Simulation summary

| Crystal | Space group | System | Theory | Remark | Result |
|---|---|---|---|---|---|
| La4Sn3Y | I4/mcm, tetragonal | - | r2SCAN+SOC | - | density of electronic states g(E) within roughly 0.4 eV on either side of the Fermi level 1.001 states/eV per atom |
| RhTa | P4/nmm, tetragonal | neutral missing rhodium atom (v_Rh), 32-atom cell | r2SCAN meta-GGA | - | density of electronic states g(E) within roughly 0.4 eV on either side of the Fermi level 0.798 states/eV per atom |
| Ba4PtPd2 | I-42d | - | DFT-LDA | - | density of electronic states g(E) within roughly 0.4 eV on either side of the Fermi level 0.512 states/eV per atom |
| FeIr4 | C2/m, monoclinic | zinc substituting for iron (Zn_Fe), 1 in 6 | DFT (PBEsol) | - | density of electronic states g(E) within roughly 0.4 eV on either side of the Fermi level 0.927 states/eV per atom; spin polarization P close to the Fermi level 1.00 %; net spin magnetization integrated over the cell 2.586 μ_B; highest spin magnetic moment among all atomic sites 2.443 μ_B |
| Ba3O9Ta2Zr | P4/mmm, tetragonal | neutral missing oxygen atom (v_O) (site 3 of 4), 30-atom cell | r2SCAN meta-GGA | - | density of electronic states g(E) within roughly 0.4 eV on either side of the Fermi level 0.288 states/eV per atom |
| Al4Au3SbSr2 | P-4m2, tetragonal | - | HSE06 hybrid DFT | - | density of electronic states g(E) within roughly 0.4 eV on either side of the Fermi level 0.365 states/eV per atom |
| MgPt6Al | P4/mmm | - | MS-PBEl | - | density of electronic states g(E) within roughly 0.4 eV on either side of the Fermi level 0.634 states/eV per atom |
| CuGaGe | F-43m | - | DFT (PBEsol) | doubtful | density of electronic states g(E) within roughly 0.4 eV on either side of the Fermi level 0.337 states/eV per atom |